Calculations on the YIr3B(100) surface (Pm-3m, cubic) with r2SCAN+rVV10 yield a surface energy σ of 2.66 J/m^2.
Calculations on Ac3Cu3Bi4 (I-43d, cubic) with r2SCAN yield a density of 10.26 g cm⁻³, an energy relative to the most stable decomposition products of 46 meV per atom and a crystal binding energy relative to isolated atoms of 3.87 eV atom⁻¹.
Calculations on KAcTe2 (Fd-3m, cubic) with r2SCAN+rVV10 yield an E_form of -1.76 eV atom⁻¹.
With r2SCAN, we obtain for NaBi4Mg2O4F9 (Cmc2_1, orthorhombic) a conduction-band effective mass of 0.67 m_e.
With r2SCAN, we obtain for Y2ThRu6 (C2/m, monoclinic) an E_form of -0.30 eV atom⁻¹.
With r2SCAN, for one domain at 0 K, we obtain for CuMg2AlS4 (Pmn2_1, orthorhombic) a magnitude of d_33 along [001] of 5.8 pC/N.
With r2SCAN+rVV10, we obtain for GeSe (R-3m) an E_form of -0.19 eV atom⁻¹. When GeSe (Pnma) is measured, the formation enthalpy is -50.3 kJ/mol (298.15 K).
With r2SCAN, we obtain for K3BaNb4O12 (Im-3m) a modulus of rigidity of 121 GPa and an E-modulus of 301 GPa.
Calculations on Hf3(BO3)4 (I-43d, cubic) with r2SCAN yield a net magnetization of 0.00 μB per atom.
With Meep, on r2SCAN, we obtain for C40 niobium disilicide (P6_222, hexagonal) (gap: HSE06, wavelength: 365, period: 100, width: 30, height: 200) (remark: a lower bound) a wire-grid extinction ratio (ER) at λ = 365 nm of 67.0 dB.
With r2SCAN+rVV10, we obtain for Fe2Se3S (P2_1, monoclinic) a density of 6.96 g cm⁻³, an energy relative to the most stable decomposition products of 44 meV per atom and a crystal binding energy relative to isolated atoms of 3.86 eV atom⁻¹.
With r2SCAN, we obtain for the (100) surface of Mg6Ga2N (P4/mmm) (remark: perhaps lowered by a distortion) a surface energy σ of 0.98 J/m^2.
Calculations on CsRbLuGaO4 (Pca2_1, orthorhombic) with r2SCANh yield an electronic part of the relative permittivity (ε_el) of 3.00.
With r2SCAN+U, we obtain for AlV(BO3)2 (R-3, rhombohedral) a bulk elastic modulus of 216 GPa.
With r2SCAN, we obtain for the Cr2AlB2 MAB phase(041) surface a work function of 4.72 eV.
With r2SCAN+rVV10, we obtain for Ta3W2Sb (Pmm2) an E_form of -0.03 eV atom⁻¹.
Calculations on K2SrTe (I4/mmm, tetragonal) with r2SCAN+rVV10 yield an E_form of -0.96 eV atom⁻¹.
With r2SCAN+U, we obtain for CdVO3 (Pnma) (remark: without LO-TO splitting) a highest phonon wavenumber at q = 0 (without LO–TO splitting) of 896 cm^-1.
With phonons alone in r2SCAN, at 300 K, we obtain for NiZnAl4 (R-3m) (spin-orbit: if heavy) a r2SCAN electron-phonon resistivity at 300 K, SOC-corrected where applicable of 7.97 micro-ohm cm and a r2SCAN electron mean free path at 300 K, including any spin-orbit correction of 14.8 nm.
With r2SCAN+rVV10, we obtain for Cu2Be13Te14 (Pm, monoclinic) a modulus of rigidity of 40 GPa and an E-modulus of 99 GPa.
Calculations on the SrAuAl4(061) surface (Cmcm, orthorhombic) with r2SCAN (remark: perhaps lowered by a distortion) yield a surface energy σ of 0.86 J/m^2.
Calculations on BaY3Te4 (P6_3mc, hexagonal) with r2SCAN yield a width of the spectral range with hyperbolic behavior of 0.00 eV, a C* value in CIELAB colour space of 24, a CIELAB lightness of 42, a CIELAB red–green component of 23, a CIE b* of -7 and a minimum principal-axis plasma energy ħω_p,min of 2.34 eV.
Calculations on Rb2LiYCl6 (Fm-3m, cubic) with r2SCAN+rVV10 yield a mean atomic volume of 26.9 Å^3/atom.
With r2SCAN, we obtain for YNi2Cu2Zn (Cmmm) an electrical resistivity at 300 K of 11.6 micro-ohm cm.